BEEF-vdW gives the (110) surface of Zr₂CrZn (P4/mmm) (film thickness 6.9 Å) a net magnetization of 0.43 μB per atom.